| Crystal | Symmetry | Functional | Net magnetic moment [μB/atom] |
|---|---|---|---|
| AgCu(SeO4)2 | P-1 | r²SCAN+U | 0.00 |
| barium lanthanum zinc selenide Ba2LaZnSe5 | Cmc21 | r²SCAN+rVV10 | 0.00 |